Simulation summary

## NbTi8 in I4/mmm, tetragonal
PET-OMAD-S (machine-learned potential) results
remark: doubtful: it relaxed to a cell whose proportions differ from the given one's by over 8%
elastic constant C11: 117.9 GPa
elastic constant C12: 119.9 GPa
elastic constant C13: 85.52 GPa
elastic constant C33: 120.1 GPa
elastic constant C44: 41.50 GPa

## SnAu2Sb in R-3m, rhombohedral
PET-OMAD-S (machine-learned potential) results
elastic constant C11: 110.5 GPa
elastic constant C12: 69.65 GPa
elastic constant C13: 78.93 GPa
elastic constant C33: 80.25 GPa
elastic constant C44: 31.89 GPa